amorphous indium gallium zinc oxide (In:Ga:Zn = 5:1:6 in atomic ratio) with interstitial oxygen, charge -1, with O bonded to Zn at 2.03 Å, In at 2.18 Å by r²SCAN (remark: a learned potential made the glass) => Bader charge on that O atom -0.90 e